Computed values

* rutile GeO2 [P42/mnm], nearest-neighbor As(Ge)–N(O) pair, defect charge 0, Cs point symmetry: PBEsol at r2SCAN's lattice length of the defect's N-As bond 1.790 Å
* HfZrO4 [Cmmm], K on Zr's site, with the pure elements as reservoirs: rev-vdW-DF2 with HSE06 band edges (remark: not checked against measurements) formation energy (E_F = E_g/2) 8.07 eV, favoured charge state with the Fermi energy at the middle of the band gap -3 e
* Ni2Si [Pnma], Co2Si-type phase, cell edges b < a < c, stretched along [100] with zero transverse and shear stresses: RPBE Cauchy stress at 7.5% tensile strain 3.06 GPa, Cauchy stress at 10% tensile strain 2.38 GPa
* cleavage of the Si-N bond in Si(NH2)(OH)2-NH2 (Si3N4 cluster model) by aqueous HF in the presence of HCl, microsolvated by 3 additional H2O, c(preassociated etchant) = 1 mol/L, associative path: r2SCAN-D4/SMD//B3LYP-D4 (remark: this method missed its lab check; ωB97M-V's Si-N barriers are far below those from measured etch rates) largest free energy barrier at 25 °C measured from the reactants or any preceding minimum 39.8 kJ/mol, per-bond log10 TST rate (rate in s⁻¹) for 1 M preassociated etchant at T = 25 °C 5.8
* Hf(CH3O)* + H* -> Hf* + CH3OH* on HfN(100) (Hf/N termination): r2SCAN+rVV10//rev-vdW-DF2 (remark: the same calculation in rev-vdW-DF2 missed its lab check; the saddle is only one stage's, and another may be higher; DFT didn't follow the whole path) E_TS − E_IS, with the reactants adsorbed separately as the initial state 2.85 eV
* a-In–Ga–Zn–O with cation ratio In:Ga:Zn = 3:1:1, O atom (bonded to 2 In and 1 Ga at 1.97 to 2.28 Å), quenched sample no. 5, free of defects: r2SCAN with semicore states (remark: such values missed their lab check; a learned potential made the glass) C_Q (e²qQ/h) of ¹⁷O -4.06 MHz
* aqueous conversion of [Ba(C2H6O7P2)(H2O)7] (tricapped trigonal prismatic, singlet, ligand bound by 2 phosphoryl O, protonated at alcohol O and phosphoryl O ×2) to [Ba(C2H6O7P2)(H2O)6] (capped square antiprismatic, singlet, ligand bound by 1 alcohol OH and 2 phosphoryl O, protonated at coordinated alcohol O and phosphoryl O ×2), balanced by liquid water; ligand, in any protonation state: 1-hydroxyethane-1,1-diphosphonate: LC-ωPBE-D3(BJ)/SMD//B3LYP-D4 with no outer waters (remark: not checked against measurements) standard Gibbs free energy change at 25 °C -6.6 kJ/mol
* the reaction Co(iPr-amd)2(g) + 2 SiCl4(g) + H2(g) → CoSi2(s) + 6 C2H4(g) + 4 HCN(g) + 8 HCl(g), iPr-amd: N,N'-diisopropylacetamidinate: rev-vdW-DF2 (remark: this method missed its lab check, putting depositions too far uphill) reaction energy from total electronic energies 16.23 eV, Gibbs free energy change at 200 °C for gaseous reactants and products each at 1 bar 4.27 eV, Gibbs free energy change at 300 °C for gaseous reactants and products each at 1 bar 2.09 eV, Gibbs free energy change at 400 °C for gaseous reactants and products each at 1 bar -0.08 eV
* ZrSiO4 [I41/amd], Li(Si) defect: HSE06 (remark: the carriers may be the host's own; a charge may not be stable) upper limit of the stable charge-state range 3 e
* Cu interstitial near the amorphous Al2O3/amorphous InGa3Zn2O8 interface, amorphous InGa3Zn2O8 layer, 1.0 Å away from interface 2, bonded to 4 oxygen atom(s) when the charge is +3 and 2 when it is +1: HSE06 (remark: one site in one model; the defect moves or rebonds away from this site) total spin magnetic moment (q = +2) 1 Bohr magnetons, minimum bond length at the Cu atom (Cu–O bond), charge state +2 1.886 Å, IAO charge on the copper atom (q = +2) 1.31 e, largest Hirshfeld atomic magnetic moment, on Cu, in charge state +2 0.72 Bohr magnetons
* initially bare W(110), then modified (added H: 7.1 per nm²), recoil ejection of H from the surface, kick along the outward normal to the H atom, which has 3 H-W bonds to the surface and is outermost, 0.85 nm² cell at 0 K, one trajectory after a recoil of 3.254 eV: r2SCAN molecular dynamics kinetic energy of the hydrogen atom's motion normal to the surface at 2.22 fs into the trajectory 2.69 eV, kinetic energy of the hydrogen atom's motion normal to the surface at 4.83 fs into the trajectory 1.63 eV, kinetic energy of the hydrogen atom's motion normal to the surface at 8.44 fs into the trajectory 0.69 eV, kinetic energy of the hydrogen atom's motion normal to the surface at 12.9 fs into the trajectory 0.34 eV, kinetic energy of the hydrogen atom's motion normal to the surface at 20.33 fs into the trajectory 0.17 eV
* gas-phase reaction HfCp2Cl2 + cyclo[CH2SiH2CH2SiH2] → Hf(CH2SiH2CH2SiH2(cyclo[CHCHCHCHCH]))CpCl2, second reactant: a molecular model of a carbosilane ring of two Si; surface modeled: a low-k organosilicate: ωB97M-V//ωB97X-D3(BJ) (remark: another of the model's groups binds in the highest saddle, which may lie too low) Eckart transmission coefficient for the highest-energy transition state at 100 °C 1, Eckart transmission coefficient for the highest-energy transition state at 200 °C 1, Eckart transmission coefficient for the highest-energy transition state at 300 °C 1, Eckart transmission coefficient for the highest-energy transition state at 400 °C 1